First-principles data

r2SCAN+rVV10 run on a free-standing (001) film of 8 cation layers cut from polar orthorhombic (Pca21) ZrO2, polar axis c, 1×2 cell, with 1 × (O²⁻ added on the positive face and O²⁻ taken off on the negative face) per 53 Å² cell (remark: not checked against measurements) finished: deviation of the cation interplanar spacing d_7,8 from its bulk value (planes indexed from the surface with positive polarization charge) = 1.0 %
r2SCAN+rVV10 run on vacuum-separated HfO₂ (-101) slab containing 8 cation layers and constructed from the monoclinic structure (space group P21/c), with 3 adsorbed H₂O per face in a 35 Å² surface unit cell (remark: not checked against measurements; sensitive to the arrangement of H) finished: relative change in interlayer spacing from the bulk value for cation layers 7 and 8 (layer 1 at the face with the higher vacuum level) = 3.5 %
r2SCAN+rVV10 run on a free-standing (001) film of 12 cation layers cut from polar orthorhombic (Pca21) Hf0.5Zr0.5O2, polar axis c, Hf and Zr in alternate planes, with 1 × (F⁻ added on the positive face and O replaced by F on the negative face) per 26 Å² cell (remark: not checked against measurements) finished: deviation of the cation interplanar spacing d_7,8 from its bulk value (planes indexed from the surface with positive polarization charge) = -0.1 %, deviation of the cation interplanar spacing d_8,9 from its bulk value (planes indexed from the surface with positive polarization charge) = -0.1 %, deviation of the cation interplanar spacing d_9,10 from its bulk value (planes indexed from the surface with positive polarization charge) = -0.2 %, deviation of the cation interplanar spacing d_10,11 from its bulk value (planes indexed from the surface with positive polarization charge) = 0.6 %, deviation of the cation interplanar spacing d_11,12 from its bulk value (planes indexed from the surface with positive polarization charge) = -0.9 %